Computed values

Within r2SCAN+rVV10, the band of the Si-H stretch of SiH bonded to three Si (one mode per cell) at the reacting site after the step SiH3* → SiH* + H2(g) (at two bonded surface atoms (Si-SiH3 and Si-H)) on H-terminated Si(110) (apart from the reaction site) (lateral cell size 1.3 nm²) (remark: not checked against measurements; this method's intensities are noisy on Si and Ge, and weak ones by twofold or more; the product may have lower forms) is found to have a per-cell infrared absorption intensity for light polarized normal to the surface of 5.7 km/mol. Within DFT (PBEsol), the band of the antisymmetric Mo-Cl stretch of Cl bonded to Mo (mixed with the skeletal bend at Mo bonded to four Cl and N; one mode per cell) at the reacting site before the step N-MoCl4* + NH3 → N-MoCl3(NH2)* + HCl (earlier: MoCl5 binds at N-H and loses Cl as HCl; one surface proton had also moved) on β-Si3N4(0001) with 6.0 NH2/nm² and 6.0 NH/nm² (lateral cell size 1.5 nm²) (remark: not checked against measurements; less sure, as it couples to atoms that were held) is found to have a per-cell infrared absorption intensity for light polarized normal to the surface of 0.1 km/mol. The band of the rock of CH3 bonded to Si (mixed with the bend of OH bonded to Si; antisymmetric Si-C stretch of CH3 bonded to Si; the highest in wavenumber of 3 such; 11 modes per cell) on amorphous SiO2 surface with 2.1 trimethylsiloxy and 2.1 OH groups per nm² (lateral cell size 1.5 nm²) was studied in DFT (PBEsol) (remark: not checked against measurements; one small patch, and a learned potential made the glass), where its per-cell infrared absorption intensity for light polarized normal to the surface equals 190 km/mol. The band of the antisymmetric N-C stretch of CH3 bonded to N (mixed with the rock of CH3 bonded to N; skeletal bend at Ru bonded to N and 9 Ru; one mode per cell) at the reacting site before the step NMe2* + H* → HNMe2 (earlier: HNMe2 dissociates at a bond to H) on clean Ru(0001) (lateral cell size 1.0 nm²) was studied in rev-vdW-DF2 (remark: not checked against measurements), where its per-cell infrared absorption intensity for light polarized normal to the surface equals 0.1 km/mol. The band of the O-H stretch of hydrogen-bonded OH bonded to two Hf (3 modes per cell) on hydroxylated (-111) facet of monoclinic HfO2 holding 2.3 H2O molecules per nm² alongside 2.3 terminal and 2.3 bridging OH groups per nm² (lateral cell size 1.3 nm²) was studied in DFT (PBEsol) (remark: not checked against measurements; rough, from few k-points), where its in-plane infrared intensity Ix + Iy per cell equals 2000 km/mol. The band of the Al-O stretch of OH bonded to two Al (3 modes per cell) at the reacting site after the step O-H* + Hf(MeCp)2Me(OMe) → O-Hf(MeCp)2(OMe)* + CH4 on hydroxylated α-Al2O3(0001), with 15.3 bridging OH per nm² (1.4 nm² cell) was studied in DFT (PBEsol) (remark: not checked against measurements; the product may have lower forms; rough, from few k-points), where its in-plane infrared intensity Ix + Iy per cell equals 1000 km/mol. The band of the umbrella of CH3 bonded to Si (3 modes per cell) at the reacting site after the step N-H* + SiMe3(NMe2) → N-SiMe3* + HNMe2 on saturated AlN(10-10) with one Al–NH2 bond per topmost Al and one N–H bond per topmost N (lateral cell size 0.9 nm²) was studied in DFT (PBEsol) (remark: not checked against measurements; the product may have lower forms; rough, from few k-points), where its in-plane infrared intensity Ix + Iy per cell equals 100 km/mol. Within r2SCAN+rVV10, the band of the up-and-down vibration of H bonded to three Mo (mixed with the in-plane vibration of H bonded to three Mo; 2 modes per cell) at the reacting site after the step H2 → H* + H* (H2 dissociates at a bond to H) on clean Mo(110) (lateral cell size 1.1 nm²) (remark: not checked against measurements; the product may have lower forms) is found to have a per-cell infrared absorption intensity for light polarized normal to the surface of 0.9 km/mol. Within r2SCAN+rVV10, the band of the bend of GeH bonded to three Ge (18 modes per cell) on H–Ge(111) (one Ge–H bond per surface Ge) (lateral cell size 1.2 nm²) (remark: not checked against measurements; this method's intensities are noisy on Si and Ge, and weak ones by twofold or more) is found to have a per-cell infrared absorption intensity for light polarized normal to the surface of 0.1 km/mol. The band of the skeletal bend at Mo bonded to C, Cl and two O (mixed with the Mo-Cl stretch of Cl bonded to Mo; one mode per cell) at the reacting site after the step C-H* + MoO2Cl2 → C-MoO2Cl* + HCl on diamond(111), with one H on each top C atom (0.9 nm² cell) was studied in r2SCAN+rVV10 (remark: not checked against measurements; the product may have lower forms; less sure, as it couples to atoms that were held), where its per-cell infrared absorption intensity for light polarized normal to the surface equals 4.8 km/mol.